DFT results

Cu2ZnGeTe4 (I-42m) (+1.5% uniaxial strain along [100]) was studied in PBEsol (remark: without LO-TO splitting), where its highest-frequency Γ mode without LO–TO splitting equals 219 1/cm.